DFT results

Crystal  Space group  Theory  Result
C₅H₁₁NO  Fdd2  r²SCAN+rVV10 shifted to the HSE06 gap  refractive index at 589 nm (along a) 1.59; refractive index at 589 nm (along b) 1.60; refractive index at 589 nm (along c) 1.59
Ba₃Ge₆N₂O₁₂  P3̄  r²SCAN shifted to the HSE06 gap  onset of direct absorption at 1 per μm 5.27 eV; calculated onset above band gap 0.31 eV; onset of direct absorption at 10 per μm 6.25 eV; direct absorption at 589 nm 0.00 per μm; efficiency of an ideal solar cell 0.5 μm thick by direct absorption 0.0 %
Al₃LaRu₂  Cmcm  r2SCAN meta-GGA  states at the Fermi level 0.64 per eV per atom
CrH₆Mg₂  Fm3̄m  r2SCAN meta-GGA  site moments (Cr) 1.42 μB
FeMnTiV  P4mm  r2SCAN meta-GGA  electrons per atom (filled shells, Ti 3d) 3.0; band centre from the Fermi level (filled shells, Ti 3d) -1.89 eV; electrons per atom (filled shells, V 3d) 3.9; band centre from the Fermi level (filled shells, V 3d) -2.21 eV; electrons per atom (filled shells, Mn 3d) 5.9; band centre from the Fermi level (filled shells, Mn 3d) -2.24 eV
Ba₃MgSn₃  C2/m  r2SCAN meta-GGA  shear modulus 20.8 GPa; Young's modulus 51.2 GPa; Poisson ratio 0.23; density 5.11 g/cm³; hydrostatic bulk modulus 31.5 GPa; universal anisotropy index 0.31
CaAu2GaAl  I-4m2  r2SCAN meta-GGA  calculated band gap 0.00 eV
Hf₂NbZn₆  P6/mmm  r2SCAN meta-GGA  absorption of a small sphere in water (400 to 700 nm) 16 μm²/μm³; absorption of a small sphere in water (700 to 1350 nm) 5.6 μm²/μm³